Computed values

Compound	Case	Functional	Result
hydroxylated (101) surface of α-cristobalite SiO₂, 4.9 OH nm⁻², all single silanols	reaction O-H* + MoOCl4 → O-MoOCl3* + HCl (first ligand exchange), 1.63 nm² surface cell	r²SCAN+rVV10	new Mo-O bond length in the product 1.87 Å
OH-terminated monoclinic HfO₂(1̄11) (2.3 terminal and 2.3 bridging OH nm⁻²)	reaction O-H* + MoO2Cl2 → O-MoO2Cl* + HCl, 1.31 nm² supercell	r²SCAN+rVV10	newly formed Mo-O bond length in the product 1.76 Å